Simulation summary

CrMn3Ni2 in Amm2 by r²SCAN (remark: doubtful: it includes the strain energy of another functional's geometry) => energy of mixing from CrNi5 and CrMn5 in the Amm2 structure 3.454 meV/atom